Computed values

crystal, space group, system, functional, remark, result
Ni7Sn, Fm-3m, -, LDA, -, density of states within about 0.4 eV of the Fermi energy 1.460 states/eV per atom; spin polarization near the Fermi level -26.87 %; maximum local spin moment 0.442 Bohr magnetons
V2WTa2C5, R3m, "Vac_V^0 defect (site 2 of 2), 40-atom cell", HSE06, "doubtful: the cells may differ in a second way, such as a distortion that only some of them made, so their differences needn't come from the stated change", density of states within about 0.4 eV of the Fermi energy 0.281 states/eV per atom
NbV3Te8, R-3m, -, rVV10, -, density of states within about 0.4 eV of the Fermi energy 0.766 states/eV per atom; spin polarization near the Fermi level 33.21 %; modulus of rigidity (Hill average) 16.09 GPa; Young's modulus (Voigt–Reuss–Hill average) 41.11 GPa; elastic stiffness c11 69.75 GPa; elastic stiffness c12 19.84 GPa
La2Rh4AlGe3, P-4m2, -, PBEsol, -, density of states within about 0.4 eV of the Fermi energy 0.634 states/eV per atom